First-principles data

| Compound | Symmetry | Method | Average volume per atom [Å³ per atom] |
|---|---|---|---|
| Ta₂Nb | P4/nmm | PBEsol | 17.6 |